Calculated properties

free-standing HfO2 slab (parent phase: non-polar orthorhombic Pbcn, orientation: (110), cation layers: 2), indexed with a = 4.9 Å, b = 5.7 Å, c = 5.2 Å, no adsorbates by r2SCAN on r2SCAN+rVV10 geometries (remark: not checked against measurements) → surface energy σ (mean of both faces) 1.52 J m⁻², ΔE vs. bulk monoclinic (P21/c) 1024.3 meV per cation, bulk energy difference ΔE, parent phase minus monoclinic (P21/c) phase 92.7 meV per cation, absolute value of the vacuum-level discontinuity across the film 0.00 eV